Computed values

With r2SCAN, we obtain for an O atom (bonded to 4 In; 2.67 Å from the defect) at an O vacancy (charge +2; the missing O was bonded to 2 In and 2 Zn; nearest metals Zn at 2.1 Å, Zn at 2.3 Å, In at 2.4 Å, In at 2.4 Å and Zn at 2.8 Å) in indium zinc oxide (amorphous, 1 In per 2 Zn) (remark: not checked against measurements; a learned potential made the glass; includes a lasting rearrangement of the glass; without the cell's charged background, about 0.2 eV higher per unit of positive charge; with the core hole its sign may differ) an initial-state chemical shift of the O 1s binding energy from its mean in the defect-free film of 0.32 eV and an initial-state oxygen 1s core-electron binding energy minus that of the same atom without the defect of 0.41 eV. Calculations on gaseous GaMe2(NiPr2) (name: (diisopropylamido)dimethylgallium) with binary-encounter-Bethe (BEB) theory on G0W0 levels//ωB97X-D3(BJ) (remark: not checked against measurements) yield an electron kinetic energy at the ionisation cross-section peak (E$_{peak}$) of 73 eV. Calculations on a Ni interstitial (Ni$_{i}$) in zinc-blende boron nitride (in the lowest form on its migration path) with HSE06 (remark: a rival form or path lies close; not checked against measurements) yield an Ω$_{rel}$ for q = +2 with E$_{F}$ at the valence-band maximum of 14.0 Å³ and a relaxation volume ΔV$_{rel}$ of the +2 charge state, Fermi energy at the conduction band edge of 15.1 Å³. Calculations on an In atom (neighbours O at 2.11, 2.14, 2.15, 2.27 and 2.35 Å; H at 1.93 Å; nearest metal In at 3.19 Å; 1.93 Å from the defect) at an O vacancy holding one H (charge +1; as H on metal; the missing O was bonded to 4 In; nearest metals In at 2.1 Å, In at 2.2 Å, In at 2.3 Å, In at 2.8 Å and In at 3.8 Å) in amorphous In-Ga-Zn-O (In:Ga:Zn = 4:1:1) with LAK on r2SCAN geometries (remark: such values missed their lab check, which had only other elements; a learned potential made the glass) yield a C_Q(¹¹⁵In) of 238 MHz and a η$_{Q}$ of 0.45. Calculations on the homogeneous gas-phase protolytic reaction between In(OH)$_{2}$Cl and H$_{2}$O producing In(OH)$_{3}$ and HCl with r2SCAN-D4//ωB97X-D3(BJ) yield an enthalpy change of the reaction at 298 K of 84.2 kJ/mol. Calculations on the reaction H2O* → OH* + H* on Ru(10-15) precovered with 1.8 acac per nm² (1.69 nm² cell, acac: acetylacetonate) with RPBE//rev-vdW-DF2 (remark: the clean surface's cell may differ in width) yield a transition-state energy relative to that on the clean surface, both referenced to the gas phase of 0.20 eV. With HSE06 ΔSCF on r2SCAN+rVV10 geometries, we obtain for a surface Hf atom (bonded to 6 O, and to S of the adsorbate; 1.3 Å below the adsorbate-free surface's top heavy atom) beside reacted MeSH (split into CH3S (on Hf) and H (on O)) on bare monoclinic HfO2(-111) (coverage 0.76 per nm²) (remark: its lab check passed, but had no case like this; other products may be lower; less sure for a transition metal in a compound) a Hf 4f7/2 CLS relative to the substrate component of -0.12 eV. With HSE06 on r2SCAN geometries, we obtain for an O atom (of a hydroxyl; neighbours In at 2.14 Å (which has 5 O), In at 2.25 Å (5 O); H at 0.979 Å; 0.98 Å from the defect) at interstitial H (charge +1; as a hydroxyl; nearest metals In at 2.6 Å, In at 2.6 Å, In at 2.6 Å, Zn at 2.7 Å and Zn at 3.0 Å) in amorphous InGaZnO4 (cooled at 3 K/ps) (remark: such values missed their lab check; a learned potential made the glass) an oxygen-17 quadrupolar coupling C_Q of -5.41 MHz and a η$_{Q}$ of 0.51. Calculations on the reaction 1/2 Cl2(g) → Cl(surface) on initially clean Pd(111) after adsorption of 15.3 Cl atoms per nm² (0.79 nm² cell) with RPBE//r2SCAN+rVV10 (remark: r2SCAN+rVV10 missed its lab check; a rebuilt layer, which a real surface needn't reach; its electronic state is in doubt; r2SCAN+rVV10's magnetism here may be an artefact) yield a mean reaction energy between zero coverage and this coverage of -0.65 eV and an average reaction energy from 11.5 per nm² to this coverage of -0.21 eV. Calculations on an extra Ag atom in OSG (SiCOH) with a methyl group on every Si (charge -1, mean over cells' lowest sites) with r2SCAN (remark: the glass is a bond-switching model) yield a Bader charge of Ag of 0.05 e and a net spin magnetization of 0.0 μ_B. Calculations on the •Si≡N3 defect near the interface of Si$_{3}$N$_{4}$ on polar-face Al$_{0.25}$Ga$_{0.75}$N (1.0 Å into the amorphous Si3N4 from interface 2, the N face, (000-1), of Al0.25Ga0.75N against Si3N4, total charge 0, reaction: Si-H + H2O → Si-OH + H2) with r2SCAN+rVV10 + transition-state theory with a kT/h prefactor (remark: one path at one site in one model; not checked against measurements) yield a log10 of the ZPE-corrected forward rate constant in s⁻¹ at 125 °C of -6.7, a log10 of the ZPE-corrected forward rate constant in s⁻¹ at 400 °C of 1.5, a log10 of the ZPE-corrected reverse rate constant in s⁻¹ at 125 °C of -4.8 and a log10 of the ZPE-corrected reverse rate constant in s⁻¹ at 400 °C of 2.7. Calculations on an O atom (bonded to C, and to Zr of the surface; O-C 1.27 Å, O-surface Zr 2.20 Å) of intact adsorbed W(CO)6 on clean ($\bar{1}$11) face of ZrO$_{2}$ in the monoclinic phase (coverage 0.75 per nm²) with HSE06 ΔSCF on r2SCAN+rVV10 geometries (remark: its lab check passed, but had no case like this) yield an O 1s core-level binding energy (CLBE, from the surface's pre-adsorption vacuum level, aligned to one measured peak) of 536.21 eV and an O 1s CLS relative to the substrate component of 1.03 eV. With HISS, we obtain for a Si vacancy with added 4 H near the interface of HfO$_{2}$ on Si(001) (3.1 Å into the Si from interface 1, the upper (001) face of Si against HfO2) (remark: one site in one model; its depth differs with its charge; the same calculation in HSE06 missed its lab check) an E(+2/+1) − E$_{V}$, with E$_{V}$ of Si of 0.34 eV and an E(+1/0) − E$_{V}$, with E$_{V}$ of Si of 0.71 eV. Calculations on an O atom (bonded to 1 In, 1 Ga and 1 Zn at 1.81 to 2.11 Å) in amorphous In-Ga-Zn oxide (In:Ga:Zn = 1:3:6) (defect-free, quenched sample 6) with LAK on r2SCAN geometries (remark: such values missed their lab check; a learned potential made the glass) yield an oxygen-17 quadrupolar coupling C_Q of 4.15 MHz. With HSE06, we obtain for substitutional As on the Al site (As$_{Al}$) in wurtzite aluminum nitride [P6$_{3}$mc, No. 186] (net spin 1 μB at charge -3 and 0 μB at charge -4) (remark: one charge is never the lowest (negative U); an unsure charge correction) a configuration coordinate displacement ΔQ for the -3/-4 transition of 1.76 amu^½ Å and a largest shift in atomic position between the relaxed -3 and -4 charge states of 0.23 Å. With HSE06-D3(BJ)//r2SCAN+rVV10, we obtain for the reaction O-Si(NMe2)3* + NH3 → O-Si(NH2)(NMe2)2* + HNMe2 (co-reactant's ligand exchange; following O-H* + Si(NMe2)4 → O-Si(NMe2)3* + HNMe2; the grafted Si is bonded to one O of the surface) on α-cristobalite SiO$_{2}$(101) surface with 4.9 single silanol groups/nm² (1.63 nm² cell) a calculated thin-slab band gap with surface states for the starting surface of 5.31 eV, a vacuum-aligned highest occupied eigenvalue of the initial slab of -6.05 eV, a position of the initial slab's lowest empty electronic state relative to E$_{vac}$ of -0.75 eV, a calculated E$_{gap}$ (thin slab, incl. surface states, TS) of 4.61 eV, a calculated E$_{gap}$ (thin slab, incl. surface states, after reaction, any gas product removed) of 5.20 eV and a highest occupied level of the slab relative to the vacuum level after the reaction and removal of any gaseous product of -6.02 eV.